In experiments on ZnS (β, F-43m), the static permittivity is 8.3. Within PBEsol, wurtzite zinc(II) sulfide (P63mc) is found to have a static permittivity of 9.